{"compound": "BaLa2Se4", "space_group": "Fd-3m", "method": "mTASK", "calculated minimum direct band gap [eV]": 4.244}
{"compound": "PdRb2H6", "space_group": "No. 225", "system": "at 3 GPa", "method": "r²SCAN", "remark": "without LO-TO splitting", "top zone-centre optical mode [cm-1]": 1996}
{"compound": "LaW2SiGeC", "space_group": "P4mm", "method": "HSE", "mean atomic volume [Å^3/atom]": 16.5}
{"compound": "In4AlSb5", "space_group": "I-4m2", "system": "+1.5% shear strain between [110] and [001]", "method": "AM05", "strain energy [meV/atom]": 0.652, "σ_shear [GPa]": 0.418}